- Mo2ZrO8, sheet, in-plane uniaxial ε = +1.6%, ⊥ shortest lattice translation: PBEsol average nearest-neighbor distance ⟨dNN⟩ 1.782 Å, distance between the outermost atomic planes 6.883 Å, minimum first-shell distance around Mo 1.684 Å, maximum first-shell Mo–neighbour separation r_max 1.801 Å, in-plane transverse strain -0.523 %
- cubic TiSrO3, -2% strain applied along the [110] axis: rigid-ion Morse (force field) lowest zone-center optical phonon frequency (negative if imaginary) 166.1 cm⁻¹
- ZrHfGe2O8 (#3), (100)-plane biaxial strain: -1%: PET-MAD-S 1.6 (machine-learned potential) atomic volume 12.1 Å^3/atom
- Ca3CTe (#221), -2.25% strain applied along the [001] axis: TPSS energy difference ΔE with respect to the unstrained lattice 3.954 meV/atom, axial stress under uniaxial loading (tensile positive) -2.274 GPa
- VTa3O10 (#6), (001)-plane biaxial strain: +1.6%: PET-OMat-S+D3(BJ) (machine-learned potential) energy difference ΔE with respect to the unstrained lattice 5.366 meV/atom, half-trace of the in-plane stress tensor (compression negative) 3.691 GPa
- L10 FeNi (#123): PBE (remark: without LO-TO splitting) highest phonon wavenumber at q = 0 (without LO–TO splitting) 293 cm⁻¹
- Hf2ZrCr2N5 (R3m), +1% biaxial strain in the (0001) plane: TPSS N(E) within ~0.2 eV of EF 0.252 states/eV per atom, DOS spin polarization near EF -34.33 %, maximum spin magnetic moment on a single atom 2.439 μB
- LaHfNO2 (Pmma), at 6 GPa: r2SCAN harmonic mean of the directional hole effective masses 0.627 m₀
- K2SnWO6 (Fm-3m): LAK atomic volume 12.8 Å^3/atom
- BiAs (#186): r2SCAN+D3(BJ) (remark: doubtful: it includes the strain energy of another functional's geometry) E_form 0.14 eV atom⁻¹
- Al2O3 (#12), using the Ga2O3 cell parameters: PBE theoretical Eg^dir 3.898 eV; vs lab value: unstrained Al2O3 (α, R-3c): band gap 8.8 eV (direct)
- GeBiSb3Te7 (#156), -0.8% strain applied along the [1-100] axis: PBE0@PBE (remark: doubtful: the step to a band edge, which was taken from another method's bands, may not hold here) theoretical Eg 0.79 eV